formula & space group & case & functional & lowest zone-centre optic mode frequency (negative when imaginary) [cm⁻¹] \\
\hline
Rh2Sn3Pb & Fmm2 & at 12 GPa & PET-MAD-S 1.6 (machine-learned potential) & 91.79 \\